r2SCAN+rVV10 run on SeS2 (C2) finished: bulk over shear modulus = 1.98, longitudinal sound speed = 3.09 km/s, transverse sound speed = 1.70 km/s, mean sound speed = 1.89 km/s, Debye temperature = 192 K, minimum lattice thermal conductivity = 0.42 W/(m K)
r2SCAN+rVV10 run on monoclinic C₂H₆N₈O₃Pb (P2₁/c) finished: bulk over shear modulus = 3.55, longitudinal sound speed = 3.71 km/s, transverse sound speed = 1.68 km/s, mean sound speed = 1.89 km/s, Debye temperature = 259 K, minimum lattice thermal conductivity = 0.83 W/(m K)